crystal  system  theory  remark  activation energy for migration of the Ti–vacancy pair on Ru sites along [2$\bar{1}$$\bar{1}$0] [eV]  activation energy for migration of the Ti–vacancy pair on Ru sites along [01$\bar{1}$0] [eV]
Ti diffusion along the coincidence interface of Ru(0001) with Ta-terminated WC-type TaN(0001)  matched at 16:13 surface cells, rotated by 13.9°, TaN strained by 2.2% and 2.2%  r²SCAN  this method missed its lab check; an idealized interface  2.33  2.33